DFT results

hydroxylated low-cristobalite SiO2(101) with 4.9 non-geminal silanols per nm², etch step F2(g) → F (near the surface, with no covalent bond to it) + F (on the site's own Si), with none of the surface's bonds parted, where F isn't free, but shares its unpaired electron with O, 2.1 Å away (the first reaction of F2 near the Si-O back bond of (*O)3SiF), 1.63 nm² cell / HSE06-D3(BJ)//r2SCAN+rVV10 (remark: not checked against measurements) / initial-state adsorption energy E_ads (negative values indicate binding) -0.06 eV
otherwise H-passivated Si(110) surface, reaction SiH3CH3(g) → SiH3* + CH3* (dissociative adsorption) at two bonded surface atoms (bare Si and bare Si), 1.25 nm² cell / RPBE//r2SCAN+rVV10 (remark: not checked against measurements) / binding energy before reaction (negative if bound) 0.11 eV / energy change on going from the separated reactants to the product -1.43 eV